Computed values

compound  system  method  remark  core-level Ru 3d5/2 binding energy (from the Fermi level, calibrated to one measured line) [eV]  core-level Ru 3d5/2 binding-energy shift (relative to the substrate's own line) [eV]
Ru(0001) surface with a 1/4 ML p(2×2) oxygen adlayer in hcp hollow sites  surface Ru atom (bonded to O and 9 Ru, and to Cl of the adsorbate; 1.1 Å below the adsorbate-free surface's top heavy atom) beside reacted SiMe2Cl2 (split into C2H6ClSi (on O and Ru) and Cl (on Ru)), coverage 0.99 per nm²  PBEsol ΔSCF on r2SCAN+rVV10 geometries  its lab check passed, but had no case like this; other products may be lower  280.09  0.10